Calculated properties

According to PBEsol, ordered Ga₀.₅Al₀.₅P [No. 115] has a lowest optical phonon frequency at Γ (imaginary shown as negative) of 116.8 cm^-1, a lattice thermal conductivity (κxx + κyy + κzz)/3 at room temperature of 46.91 W/mK, a κL perpendicular to c at room temperature of 50.17 W/mK, a c-axis component of the lattice thermal conductivity tensor at room temperature of 40.38 W/mK and an isotopically pure lattice thermal conductivity κ_pure at room temperature, averaged over x, y and z of 47.99 W/mK. At the PBEsol level, LiBSiO₄ [No. 82] (pressurized to 5 GPa) shows a lowest optical phonon frequency at Γ (imaginary shown as negative) of 270.3 cm^-1, a lattice thermal conductivity (κxx + κyy + κzz)/3 at room temperature of 32.10 W/mK, a κL perpendicular to c at room temperature of 32.11 W/mK, a c-axis component of the lattice thermal conductivity tensor at room temperature of 32.08 W/mK and an isotopically pure lattice thermal conductivity κ_pure at room temperature, averaged over x, y and z of 32.76 W/mK.